Computed values

At the PET-OMat-S (machine-learned potential) level, Hf2N (dihafnium nitride) (P4_2/mnm) ((001)-plane biaxial strain: +1%) shows a strain energy per atom of 3.384 meV/atom and a direction-averaged in-plane stress σ_ip (positive for tension) of 3.449 GPa.